Calculated properties

Task: estimate the rev-vdW-DF2 result for an ordered monolayer of the aminosilane C14H16F17NSi (O-H* + R-SiMe2(NMe2) → O-SiMe2R* + HNMe2, R = 1H,1H,2H,2H-perfluorodecyl) on hydroxylated wurtzite ZnO(0001), with 5.6 bridging OH per nm² (remark: this kind of calculation missed its lab check; the polar slab has an unscreened field).
Answer: optimal packing density in terms of energy per molecule, comparing 2.22 and 2.77 2.77 molecules/nm²